Computed values

Compound; System; Functional; Remark; Result
unsupported 10-cation-layer HfO2 (101) slab cleaved from the tetragonal P42/nmc phase; pristine surface, indexed using lattice parameters 3.6, 3.6 and 5.2 Å; r2SCAN+rVV10; not checked against measurements; "interlayer spacing between cation layers 1 and 2 (numbered from the surface, averaged over both faces) 2.876 angstrom; interlayer spacing between cation layers 2 and 3 (numbered from the surface, averaged over both faces) 2.927 angstrom; interlayer spacing between cation layers 3 and 4 (numbered from the surface, averaged over both faces) 2.931 angstrom; interlayer spacing between cation layers 4 and 5 (numbered from the surface, averaged over both faces) 2.934 angstrom; interlayer spacing between cation layers 5 and 6 (numbered from the surface, averaged over both faces) 2.935 angstrom"
free-standing (001) slab of monoclinic (P21/c) ZrO2 with 6 cation layers; 1 HCl adsorbed on each surface per 27 Å² cell; r2SCAN+rVV10; "not checked against measurements; sensitive to the arrangement of H"; "out-of-plane distance between metal-ion layers 1 and 2, numbered from the termination with the higher vacuum level 2.574 angstrom; out-of-plane distance between metal-ion layers 2 and 3, numbered from the termination with the higher vacuum level 2.603 angstrom; out-of-plane distance between metal-ion layers 3 and 4, numbered from the termination with the higher vacuum level 2.600 angstrom; out-of-plane distance between metal-ion layers 4 and 5, numbered from the termination with the higher vacuum level 2.601 angstrom; out-of-plane distance between metal-ion layers 5 and 6, numbered from the termination with the higher vacuum level 2.573 angstrom"
a free-standing (111) film of 8 cation layers cut from polar orthorhombic (Pca21) Hf0.5Zr0.5O2; polar axis c, Hf and Zr in alternate planes, in-plane lattice relaxed, with areas as cut, bare; r2SCAN+rVV10; not checked against measurements; "interlayer separation Δz between cation planes 1 and 2 (plane 1 at the positive polar surface) 2.972 angstrom; interlayer separation Δz between cation planes 2 and 3 (plane 1 at the positive polar surface) 2.982 angstrom; interlayer separation Δz between cation planes 3 and 4 (plane 1 at the positive polar surface) 2.982 angstrom; interlayer separation Δz between cation planes 4 and 5 (plane 1 at the positive polar surface) 2.983 angstrom; interlayer separation Δz between cation planes 5 and 6 (plane 1 at the positive polar surface) 2.984 angstrom; interlayer separation Δz between cation planes 6 and 7 (plane 1 at the positive polar surface) 2.980 angstrom"